DFT results

Calculations on the (10-10) surface of ZrTaAlC (space group P63mc) (film thickness 13.7 Å) with HSE06 yield a work function φ of 3.9 eV.

Calculations on the (010) surface of MgRuGa2 (space group P21/c) (film thickness 3.7 Å) with BEEF-vdW yield a near-Fermi-level density of states (DOS, window half-width ≈ 0.2 eV) of 0.643 states/eV per atom.

With PBEsol, we obtain for Mo substituting for W in Ba2MnWO6 (space group I4/mmm) (1 in 4) (remark: not the ground state; doubtful: the moment doesn't fit the electron count, so bands are partly filled on this k-mesh) a net magnetic moment of the simulation cell (spin only) of 18.41 Bohr magnetons and a largest on-site spin moment of 3.944 Bohr magnetons.

Calculations on the As_Sn defect in a sheet of TiNiSnS3 (1/6 substitution) with r²SCAN yield a near-Fermi-level density of states (DOS, window half-width ≈ 0.4 eV) of 0.340 states/eV per atom.

Calculations on the As_i[0] defect in Ga6Al2N5As3 (space group P1) (32-atom simulation cell) with r²SCAN yield a max. displacement of host atoms of 1.471 Å.

Calculations on the (110) surface of Pt3Cu (space group P4/mmm) (film thickness 3.9 Å) with r2SCAN+SOC (remark: doubtful) yield a near-Fermi-level density of states (DOS, window half-width ≈ 0.2 eV) of 1.376 states/eV per atom.

With r²SCAN, we obtain for scheelite-type calcium molybdate (space group I41/a) a Hill-averaged shear modulus GH of 41.17 GPa, a Young's modulus (Voigt–Reuss–Hill average) of 106.3 GPa, a c11 of 151.5 GPa, a c12 of 66.25 GPa, a c13 of 49.98 GPa and a c33 of 133.6 GPa. Experiment gives it a shear modulus of 39.9 GPa (powellite, single crystal, 298 K, isotropic average), a Young's modulus of 103 GPa, a C11 of 144.7 GPa (single crystal), a C12 of 66.4 GPa (tetragonal, single crystal, 298 K), a C13 of 48.43 GPa (single crystal) and a C33 of 126 GPa (single crystal, 293 K).

Calculations on Sc2Fe3Al (space group P63/mmc) with PBEsol+DMFT yield a maximum long-time d-shell magnetic moment in the paramagnetic phase of 0.954 Bohr magnetons, a highest instantaneous on-site magnetic moment of the d electrons of 1.980 Bohr magnetons and a quasiparticle mass enhancement 1/Z of 2.371.

Calculations on the As_In[0] defect (next to 4 Sb) in InAlAsSb (space group Cm) (32-atom simulation cell) with r²SCAN yield a mean outward NN displacement Δr around the defect of -0.006 Å and a max. displacement of host atoms of 0.052 Å.

Calculations on an isolated sheet of InGa5Se2S4 (space group Cm) (2-layer) with TASK yield a calculated direct gap Eg,dir of 2.747 eV.

Calculations on NbRu5Al4 (space group P4/mmm) with SevenNet-l3i5 (machine-learned potential) yield an atomic volume of 14 Å3/atom.

With PBEsol, we obtain for YScTe3 (space group P21/m) (remark: without LO-TO splitting) a highest-frequency Γ mode without LO–TO splitting of 254 cm^-1.

With r2SCAN+SOC, we obtain for Sn substituting for Si (5-fold site) in Sr2Au4ZnSi3 (space group C222) (1 in 9) a near-Fermi-level density of states (DOS, window half-width ≈ 0.4 eV) of 0.363 states/eV per atom.

Calculations on the (001) surface of Sc2NO (space group C2/c) (film thickness 6.7 Å) with MACE-MPA-0 (machine-learned potential) yield a surface energy γ of 1.1 J/m2.

With PBEsol, we obtain for the (100) surface of Sr2Ti2AsSbOF2 (space group I4mm) (film thickness 8.1 Å) a work function φ of 2.6 eV.

With r2SCAN+SOC, we obtain for the (110) surface of La3Zn2Al (space group P4/mmm) (film thickness 5.2 Å) a work function φ of 2.8 eV.